crystal	system	functional	remark	result
octafluorocyclobutane adsorbed on amorphous Si3N4 with 4.3 NH2 and 4.3 NH per nm²	intact molecule, surface coverage 0.86 nm^-2	ωB97M-V//r²SCAN+rVV10	not checked against measurements; one small patch, and a learned potential made the glass; the surface is metastable, as it has a lower form	adsorption energy (negative if bound) -0.57 eV
V_O + NH complex near the a-Al₂O₃/a-InGaZnO₄ interface	in the amorphous InGaZnO₄, 2.4 Å away from interface 1	DFT-HSE06	one site in one model	net spin moment (charge state 0) 0.00 μB
gaseous GeMe2(NMe2)	name: (dimethylamido)dimethylgermanium	ωB97M-V//ωB97X-D3(BJ)	-	Ge 4p share of the orbital emptied by vertical ionization 44 %; N 2p share of the orbital emptied by vertical ionization 20 %; Ge 4s share of the orbital emptied by vertical ionization 13 %; C 2p share of the orbital emptied by vertical ionization 9 %; H 1s share of the orbital emptied by vertical ionization 9 %; root-mean-square radius of the orbital emptied by vertical ionization 2.0 Å
an adlayer of CH on Si-terminated PtSi(011) (axes b < a < c)	1.58 nm² cell	optB88-vdW//rev-vdW-DF2	not checked against measurements; the surface itself rearranges; the thin slab's top layer has slid	mean formation energy per adsorbate (10.8 per nm², against CH4(g) and H2(g)) 1.99 eV
a 6-layer stack of WSe2 in AbA BcB CaC AbA BcB CaC stacking	sites lettered from the bottom, anions in capitals	DFT (LDA)	not checked against measurements	calculated band gap 0.9 eV
amorphous In-Zn oxide (In:Zn = 5:1)	O atom (bonded to 3 In; 2.77 Å from the defect) at an O vacancy (charge +2; the missing O was bonded to 3 In; nearest metals In at 2.0 Å, In at 2.3 Å, In at 2.7 Å, In at 3.2 Å and In at 3.3 Å)	DFT-r2SCAN	not checked against measurements; a learned potential made the glass; without the cell's charged background, about 0.2 eV higher per unit of positive charge; with the core hole its sign may differ	initial-state O 1s binding-energy shift (relative to its element's mean in the defect-free film) -0.08 eV; initial-state O 1s binding-energy shift (relative to the same atom without the defect) 0.27 eV
In-Ga-Zn oxide (amorphous, 1:2:1 metal atomic ratio)	Ga atom (neighbours O at 1.81, 1.83 and 1.87 Å; nearest metal Ga at 3.12 Å; 1.88 Å from the defect) with the most spin in its sphere at an O vacancy (charge +1; the missing O was bonded to 2 Ga and 1 Zn; nearest metals Ga at 1.9 Å, Zn at 1.9 Å, Ga at 1.9 Å, Ga at 3.1 Å and Ga at 3.3 Å)	HSE06 on r²SCAN geometries	a learned potential made the glass; the structure isn't a minimum in HSE06; this form is never the stable one in HSE06	net s spin on the atom (in its PAW sphere) 0.046 electrons; net p spin on the atom (in its PAW sphere) 0.071 electrons; net d spin on the atom (in its PAW sphere) 0.008 electrons
clean RuAl(110) surface	surface Ru atom (bonded to 6 Al and 4 Ru, and to N of the adsorbate; 0.1 Å above the adsorbate-free surface's top heavy atom) beside intact adsorbed aniline, surface coverage 1.00 nm⁻²	r²SCAN ΔSCF on r²SCAN+rVV10 geometries	its lab check passed, but had no case like this	core-level Ru 3d5/2 binding-energy shift (relative to the substrate's own line) 0.12 eV; initial-state part of the Ru 3d5/2 shift (relative to the substrate's own line) 0.22 eV; final-state (screening) part of the Ru 3d5/2 shift (relative to the substrate's own line) -0.10 eV